First-principles data

SnNaSi2As3 (P63, #173) by DFT-HSE06 => calculated electronic band gap 0.2 eV
(101)-oriented Ti2K2Cs4O7 surface (P21/c, #14) by DFT-r2SCAN => ionization potential 3.1 eV
Ti3O5 (C2/m, #12) by r2SCAN+U => bulk modulus B0 167 GPa
Al2CdS4 (Pc, #7) by r2SCAN, quasi-harmonic to first order => average linear CTE at 300 K (r2SCAN) 7.7 10⁻⁶/K, mean αL (r²SCAN, 300–1000 K) 8.6 10⁻⁶/K, r2SCAN-calculated mean Grüneisen constant at 300 K 0.57, thermal pressure coefficient αK_T at 300 K calculated with r²SCAN 0.88 MPa/K
CaSi3F (P-3m1, #164), temperature: 300 by DFT-r2SCAN => largest eigenvalue of κ_lat (r2SCAN, phonon BTE, T = 300 K) 16.70 W/(m·K), Tr(κL)/3 of the isotopically pure material at 300 K (BTE, r2SCAN functional) 14.30 W/(m·K), proportion of heat-carrying phonon scattering due to four-phonon interactions in an r2SCAN BTE calculation at 300 K 10.2 %, phonon mean free path at which the normalized cumulative κL reaches 0.5 (BTE with r2SCAN, T = 300 K) 28.3 nm, κ_lat along the a axis at 300 K from the phonon Boltzmann equation in r2SCAN 16.70 W/(m·K), κ_lat,b (300 K, BTE, r2SCAN) 16.70 W/(m·K)
NiLaAsO6 (P-6c2, #188) by DFT-r2SCAN => mean atomic volume 12 A^3/atom
Ti3CN2 (Immm, #71) by DFT-r2SCAN => minimum over directions of the r2SCAN phonon-limited resistivity ρ at 300 K 13.59 μΩ·cm, resistivity ratio of the least conductive to the most conductive direction at the r2SCAN level 1.39, Ziman resistivity ρe-ph at T = 77 K (r²SCAN) 0.80 μΩ·cm, phonon-limited (1/ρ)(dρ/dT) at T = 300 K 0.479 % per K, r2SCAN Drude scattering time τ at 300 K 8.1 fs, plasma energy ħω_p (r2SCAN) 6.28 eV
TiWRe2 (R-3m), (01-15) surface by DFT-PBEsol => work function Φ 4.5 eV
(110)-oriented PtS-type PtO surface by DFT-r2SCAN => work function Φ 6.2 eV
TaTiO4 (Pc, #7) by r2SCAN+U => energy advantage of parallel spin alignment over the best alternative arrangement -2 meV per magnetic atom
(11-20)-oriented AlGaDy surface (P63/mmc, #194) by DFT-r2SCAN => surface formation energy 1.3 J/m^2
V3MnCl8 (P-3m1, #164), temperature: 300, mass of: V, mass: 20.0 by Boltzmann equation in r2SCAN+U+rVV10, with V's mass set to 20 (remark: without scattering by spins) => lattice thermal conductivity along the b axis at 300 K (BTE, r2SCAN+U) with the atomic mass of one element modified 15.57 W/(m·K), κph ∥ c (300 K, phonon BTE, r2SCAN+U, mass of one atomic species changed) 0.62 W/(m·K)